Simulation summary

## rhombohedral SrZnO₂ in R3̄m
PBEsol+U results
hole conductivity effective mass (directional harmonic mean): 1.394 m₀

## W2Ru3Al3 in P-6m2
SOGGA results
remark: doubtful
density of states within about 0.2 eV of the Fermi energy: 0.631 states/eV per atom

## tetragonal TiMoCu in P4/nmm, +1.5% biaxial strain in the (100) plane
r2SCAN results
mean atomic volume: 14.7 Å³ per atom

## tetragonal CaMn₂Sn₂ in I4/mmm
PBEsol results
net magnetization: 0.00 Bohr magnetons per atom

## InAl3N4 in P3m1
LDA results
calculated minimum direct energy gap: 1.549 eV

## K2NiF4-type Ba₂SnO₄, +1.5% uniaxial strain along [100]
HSE06 results
calculated minimum direct energy gap: 4.647 eV

## trigonal IrSF in P3m1
HSE06 results
remark: doubtful: it includes the strain energy of another functional's geometry
ΔEf: -0.94 eV per atom

## cubic ZrCu₂Ga in Fm3̄m
PBEsol results
elastic stiffness constant C44: 58.00 GPa
intraband plasma frequency ωp (isotropic average): 5.442 eV
(ρλ)_avg over directions: 12.20 10⁻¹⁶ Ω m²
Poisson's ratio (Hill): 0.370
speed of sound (longitudinal, polycrystalline): 4.915 km s⁻¹
shear sound speed (polycrystalline): 2.234 km s⁻¹

## Cs4RbCuO2Se in P4/mmm
PBEsol results
Hill shear modulus: 7.80 GPa
Hill Young's modulus EH: 20.92 GPa
elastic stiffness constant C11: 38.01 GPa
elastic stiffness constant C12: 9.71 GPa
elastic stiffness constant C13: 14.40 GPa

## monoclinic Mg₂CoZn₂Cd in C2/m
HSE06 results
net magnetization: 0.30 Bohr magnetons per atom

## monoclinic Pb₂TiF₈ in C2/m
TASK results
remark: doubtful
hole conductivity effective mass (directional harmonic mean): 1.400 m₀

## La2Cu4Zn3Hg in C222
r2SCAN results
mean atomic volume: 18.8 Å³ per atom

## tetragonal ordered Cs₀.₅Rb₀.₅NaS in P4mm
SG4 results
softest optical mode frequency at q = 0 (negative if unstable): 57.84 cm⁻¹
relative permittivity εr (electronic contribution, averaged over directions): 3.843
n∞ (orientational average): 1.960
optical birefringence (extraordinary minus ordinary): 0.008

## orthorhombic CaSrGaSi in Amm2
PBEsol results
mean atomic volume: 26.5 Å³ per atom

## tetragonal PtMn in P4/mmm
PBEsol+SOC results
density of states within about 0.4 eV of the Fermi energy: 0.587 states/eV per atom
maximum atom-resolved spin moment: 3.620 Bohr magnetons
largest absolute orbital contribution to an atom's magnetic moment: 0.036 Bohr magnetons
observed: ordered moment = 4.3 μB (for Mn, atomically ordered)

## trigonal RbPtO₆I in P312, +1.6% biaxial strain in the (11-20) plane, other dimensions held
r2SCAN results
avg. NN distance rNN: 2.040 Å
smallest first-neighbour distance of rubidium: 2.913 Å
longest Rb–neighbour distance in the first coordination sphere: 2.930 Å